Calculated properties

Task: estimate the r2SCAN result for hydrogen interstitial (H_i) in a-In-Ga-Zn-O with In:Ga:Zn = 2:1:3 (avg. over sites) (remark: a learned potential made the glass; not checked against measurements).
Answer: lowest single-hop barrier (charge +1, the proton moves to another O) 0.54 eV

Task: estimate the HSE06 result for V_O in a-In-Ga-O (In:Ga = 2:1) (averaged over 7 sites whose O site has 2 In and 1 Ga neighbours) (remark: a learned potential made the glass; not checked against measurements).
Answer: lowest single-hop barrier (charge +2, the vacancy moves) 0.50 eV

Task: estimate the HSE06 result for two H at a single O vacancy site in amorphous In Ga Zn oxide with In, Ga and Zn in the atomic ratio 10:1:1 (avg. over sites) (remark: a learned potential made the glass; not checked against measurements; in r2SCAN it would probably ionise first at some sites).
Answer: lowest single-hop barrier (charge 0, H moves among the metals) 0.96 eV

Task: estimate the HISS result for two H at a single O vacancy site in amorphous In Ga Zn oxide with In, Ga and Zn in the atomic ratio 3:2:1 (avg. over sites) (remark: a learned potential made the glass; not checked against measurements; in r2SCAN it would probably ionise first at some sites).
Answer: lowest single-hop barrier (charge 0, H moves among the metals) 0.76 eV and lowest single-hop barrier (charge 0, from two H on metals to one H on metal and a hydroxyl) 1.51 eV